DFT results

Br₂ClLu (space group C2/m) by optB88-vdW → mean atomic volume 30.3 Å³ per atom